{"formula": "Ga2InGe3", "sg": "P-3m1", "xc": "r²SCAN", "formation enthalpy [eV atom⁻¹]": 0.03}
{"formula": "FeNaSiBO6", "sg": "P21", "xc": "r²SCAN", "ρ_calc [g cm⁻³]": 3.71, "ΔE vs. competing phases [meV per atom]": 98, "crystal binding energy relative to isolated atoms [eV atom⁻¹]": 5.60}
{"formula": "Bi2TlK2F10", "sg": "P4/m", "xc": "r²SCAN", "ρ_calc [g cm⁻³]": 6.02, "ΔE vs. competing phases [meV per atom]": 33, "crystal binding energy relative to isolated atoms [eV atom⁻¹]": 3.75}
{"formula": "Fr2KSb", "sg": "P63/mmc", "xc": "r²SCAN+rVV10", "shear modulus G [GPa]": 6, "Young modulus [GPa]": 16}
{"formula": "Pd5B", "sg": "P21/c", "xc": "linear response in PBEsol", "electron-phonon coupling constant λ": 0.10}
{"formula": "HfLaSbO5", "sg": "P-4", "xc": "the learned potential PET-MAD, at its own relaxed structure and not DFT's", "MLIP-relaxed volume [Å³/atom]": 14.62, "formation energy from a machine learning potential at its own optimized geometries [eV atom⁻¹]": -3.039, "ML-potential decomposition energy (negative if stable, all structures relaxed with the same potential) [meV per atom]": 57}
{"formula": "WThN3", "sg": "Pnma", "xc": "r²SCAN", "ρ_calc [g cm⁻³]": 12.16, "ΔE vs. competing phases [meV per atom]": -14, "crystal binding energy relative to isolated atoms [eV atom⁻¹]": 6.97, "DOS at EF [per eV per atom]": 0.26}
{"formula": "Mn4MoHf", "sg": "F-43m", "case": "double counting: fixed, bands: pbesol, kelvin: 600", "xc": "PBEsol+DMFT at 600 K with a fixed double counting, paramagnetic", "PM-state E_gap (DMFT) [eV]": 0.0, "DMFT mass renormalization": 2.79, "γ_DMFT per f.u. [mJ/(mol K²)]": 79.3, "max. long-lived local moment mz (DMFT, PM phase) [Bohr magnetons]": 1.55, "largest equal-time local moment along one axis in DMFT [Bohr magnetons]": 2.55}
{"formula": "RhFe3Y2Ge4", "sg": "P-4m2", "case": "(102) surface plane", "xc": "r²SCAN", "surface formation energy [J/m2]": 1.36}
{"formula": "Ru2SrSi", "sg": "P21/m", "xc": "r²SCAN", "maximum atomic magnetic moment μ_max [Bohr magnetons]": 0.83, "μ0M [T]": 0.00, "magnitude of the spin polarization at the Fermi level [%]": 0.00, "energy gain of the FM state over the most stable alternative spin configuration [meV per magnetic atom]": -21}
{"formula": "Sc2SnO5", "sg": "P21/c", "case": "no spin", "xc": "r²SCAN+rVV10", "formation enthalpy [eV atom⁻¹]": -3.10}
{"formula": "KMn2H6", "sg": "Fm-3m", "xc": "r²SCAN", "cell volume per atom [Å³/atom]": 11.6}
{"formula": "NbPS", "sg": "Immm", "xc": "r²SCAN", "ρ_calc [g cm⁻³]": 5.28, "ΔE vs. competing phases [meV per atom]": 42, "crystal binding energy relative to isolated atoms [eV atom⁻¹]": 5.22, "DOS at EF [per eV per atom]": 0.46, "lab value": "density 5.29 g/cm³ (powder)"}
{"formula": "TaRuO5", "sg": "P21/c", "xc": "r²SCAN+rVV10", "maximum atomic magnetic moment μ_max [Bohr magnetons]": 1.04, "μ0M [T]": 0.00, "energy gain of the FM state over the most stable alternative spin configuration [meV per magnetic atom]": -141}
{"formula": "ZnGa2SiO6", "sg": "Aem2", "xc": "r²SCAN", "cell volume per atom [Å³/atom]": 10.0}
{"formula": "MoSiC2", "sg": "P63mc", "xc": "r²SCAN", "formation enthalpy [eV atom⁻¹]": 0.14}
{"formula": "AlRuMnTi", "sg": "F-43m", "case": "(210) surface plane", "xc": "r²SCAN+rVV10", "surface formation energy [J/m2]": 2.52}
{"formula": "Mn2Ti4N", "sg": "Fd-3m", "xc": "r²SCAN", "ρ_calc [g cm⁻³]": 5.52, "ΔE vs. competing phases [meV per atom]": 34, "crystal binding energy relative to isolated atoms [eV atom⁻¹]": 4.94, "DOS at EF [per eV per atom]": 0.63}
{"formula": "alpha-NbO2", "sg": "I41/a", "case": "(100) surface plane", "xc": "r²SCAN", "workfunction [eV]": 3.89}
{"formula": "OsZr3B4", "sg": "Pmmm", "xc": "r²SCAN", "direction-averaged CLTE at room temperature (full QHA with r2SCAN) [ppm/K]": 5.8, "absolute ratio of negative- to positive-Grüneisen mode contributions to thermal expansion at room temperature, calculated with r²SCAN [%]": 0.00}
{"formula": "BaZrNbSe5", "sg": "P-1", "xc": "r²SCAN", "remark": "the magnetic order is undecided", "maximum atomic magnetic moment μ_max [Bohr magnetons]": 0.56, "μ0M [T]": 0.00, "magnitude of the spin polarization at the Fermi level [%]": 0.00, "energy gain of the FM state over the most stable alternative spin configuration [meV per magnetic atom]": -2}
{"formula": "Ag2InGe", "sg": "Cmcm", "xc": "r²SCAN", "formation enthalpy [eV atom⁻¹]": 0.00}
{"formula": "TcGaO4", "sg": "I41md", "xc": "r²SCAN", "cell volume per atom [Å³/atom]": 10.4}
{"formula": "ReB2-type MnB2", "xc": "r²SCAN", "shear modulus G [GPa]": 239, "Young modulus [GPa]": 549}